First-principles data

Q: What does MS1 give for the (11-20) surface of HgZnSeTe in P3m1 (10.7 Å film)?
A: The electron affinity is 4.3 eV.

Task: estimate the HSE06+D3 result for a sheet of Po2Bi2S in R-3m (1 layer).
Answer: theoretical band gap 1.1 eV

Q: What does DFT (PBEsol) give for indium replacing ruthenium in Al4CoNi2Ru in P4/mmm (1-in-4 replacement)?
A: The density of states within about 0.4 eV of the Fermi level is 0.494 states/eV per atom, the spin polarisation near the Fermi level is -3.71 %, the net spin moment of the cell is 1.961 μB and the largest spin moment on one atom is 0.507 μB.

Task: estimate the BEEF-vdW result for a neutral sulfur vacancy defect (site 1 of 3) in SSb2SeTe in P1 (30-atom supercell, elemental reference states) (remark: doubtful: it includes the strain energy of another functional's geometry).
Answer: formation energy 1.3 eV

Q: What does r2SCAN meta-GGA give for a neutral Hf vacancy (site 1 of 2) in MgHf4S8 in C2/m (26-atom cell)?
A: The mean outward shift of the defect site's first shell of neighbours is 0.025 Å and the largest shift of a host atom is 0.186 Å.

Q: What does HISS give for the (110) surface plane of Pd4Te in P-42_1c (7.6-Å-thick slab) (remark: doubtful: it includes the strain energy of another functional's geometry)?
A: The surface energy is 1.2 J/m2.

Q: What does AM05 give for O5Pb2Te in C2/m?
A: The mean electron effective mass is 0.59 m_e.

Task: estimate the r2SCAN meta-GGA result for Pt4Rh4V in I4/mmm.
Answer: lattice constant a 8.196 Å, lattice constant c 3.821 Å, density 16.08 g/cm³, mean distance to the nearest neighbour 2.637 Å and shortest distance between two atoms 2.606 Å

Task: estimate the HSE06 hybrid DFT result for cobalt replacing iron (next to 7 Al and 3 Fe) in Al7Fe5La in C2 (1-in-10 replacement).
Answer: density of states within about 0.4 eV of the Fermi level 0.293 states/eV per atom, spin polarisation near the Fermi level -25.52 %, net spin moment of the cell 24.35 μB and largest spin moment on one atom 3.022 μB

Q: What does TASK give for a neutral boron vacancy defect in calcite-type BO3Yb (calculated in a cell of 40 atoms) (remark: 4f levels left out; 4f moments left out)?
A: The net spin moment of the cell is 3 μB and the largest spin moment on one atom is 0.791 μB.

Q: What does HSE06 hybrid DFT give for Cr4ScW in F-43m?
A: The Poisson's ratio (Hill average) is 0.351.

Q: What does HSE06 hybrid DFT give for tellurium replacing phosphorus in AlAsGaP in P3m1 (1-in-9 replacement) (remark: doubtful: it includes the strain energy of another functional's geometry)?
A: The substitution energy is 1.7 eV.

Q: What does r2SCAN meta-GGA give for gallium replacing gold (5-fold site) in AlAu3Sr2Zn4 in C222 (1-in-9 replacement) (remark: doubtful: the cells may differ in a second way, such as a distortion that only some of them made, so their differences needn't come from the stated change)?
A: The density of states within about 0.4 eV of the Fermi level is 0.417 states/eV per atom.

Task: estimate the r2SCAN+D4 result for the (110) surface plane of BaF6Si in Fm-3m (12.1-Å-thick slab).
Answer: electron affinity 1.8 eV

Q: What does DFT (PBEsol) give for the (110) surface plane of Mo3Nb2 in P4/mmm (4.5-Å-thick slab) (remark: doubtful)?
A: The density of states within about 0.2 eV of the Fermi level is 1.528 states/eV per atom.

Q: What does r2SCAN meta-GGA give for Co4NiSi5 in P4/m (remark: doubtful: the cell may not be fully relaxed)?
A: The lattice constant a is 6.301 Å and the lattice constant c is 2.649 Å.

Task: estimate the r2SCAN meta-GGA result for a neutral vanadium antisite on the magnesium site in F6MgV in R-3 (calculated in a cell of 32 atoms).
Answer: mean outward shift of the defect site's first shell of neighbours -0.068 Å and largest shift of a host atom 0.097 Å

Task: estimate the DFT (PBEsol) result for carbon replacing sulfur in kesterite Cu2S4SnZn (1-in-16 replacement).
Answer: substitution energy 4.1 eV

Task: estimate the r2SCAN meta-GGA result for the (11-20) surface plane of Br6PbRbTl in P312 (11.3-Å-thick slab).
Answer: theoretical band gap 1.9 eV

Task: estimate the r2SCAN meta-GGA result for a neutral hydrogen interstitial defect in CaO6Pb2Pt in Cmmm (calculated in a cell of 30 atoms).
Answer: largest shift of a host atom 0.028 Å

Task: estimate the SevenNet-0 (machine-learned potential) result for PbSeSn4Te4 in I4/mmm.
Answer: formation energy -0.4 eV/atom

Q: What does vdW-DF3-opt2 give for AuCuIn2Te4 in I-4?
A: The shear modulus (Hill average) is 16.00 GPa, the Young's modulus (Hill average) is 43.11 GPa, the elastic constant C11 is 59.83 GPa, the elastic constant C12 is 40.64 GPa and the elastic constant C13 is 40.52 GPa.

Q: What does r2SCAN meta-GGA give for gallium replacing aluminum (site 2 of 5) in Al7AuLa2 in P4mm (1-in-28 replacement)?
A: The lattice constant a is 4.363 Å, the lattice constant c is 11.01 Å, the mean distance from the doped site to its 5 nearest neighbours is 2.601 Å and the change in volume per atom is -0.282 %.

Q: What does DFT (PBEsol) give for Fe2MnNi2Pd in P4/mmm?
A: The formation energy is 0.0 eV/atom.